First-principles data

With WC, we obtain for MgLa$_{2}$SiO$_{6}$ in I4/m an energy of formation of -3.31 eV/atom.

With DFT (r2SCAN), we obtain for neutral O at an interstitial site (O$_\text{i}$) in Bi$_{2}$Se$_{3}$ in R$\bar{3}$c (30 atoms per supercell) a computed widest gap near the Fermi level of 0.881 eV and a computed gap between filled and empty levels of 0.881 eV. As measured, undoped Bi2Se3 (tetradymite, R-3m) has a band gap of 0.27 eV (298 K).